DFT-PBEsol predicts that MnSiN2 (space group Pna21) (+2.4% biaxial strain in the (001) plane) has a net magnetic moment μ of 0.0 μB per atom.
PET-MAD-S 1.6 (machine-learned potential) predicts that InAlB2P4 (space group R3m) has a VRH shear modulus G of 54.09 GPa, a polycrystalline Young's modulus (Hill) of 136.9 GPa, an elastic stiffness coefficient c<sub>11</sub> of 160.4 GPa, an elastic stiffness coefficient c<sub>12</sub> of 42.69 GPa, an elastic stiffness coefficient c<sub>13</sub> of 61.67 GPa and an elastic stiffness coefficient c<sub>33</sub> of 251.6 GPa.